Simulation summary

Compound; Case; Theory; Remark; Energy to desorb the gaseous product [eV]
OH-terminated a-SiO₂, 4.1 OH/nm²; etch step (*O)2Si(OH)2 + HF(g) + HF(g) → (*O)SiF(OH)2 + *OH + HF(g) (HF breaking the Si-O back bond, with a second HF as the proton's relay), initial first coordination shell of one Si: four O neighbors at 1.60, 1.63, 1.64, 1.64 Å, in-plane cell area 1.45 nm²; r2SCAN+rVV10; "not checked against measurements; a better way to the gas may need less; one patch of a glass that a learned potential made; one site of one small amorphous model; the surface is metastable, as it has a lower form"; 0.33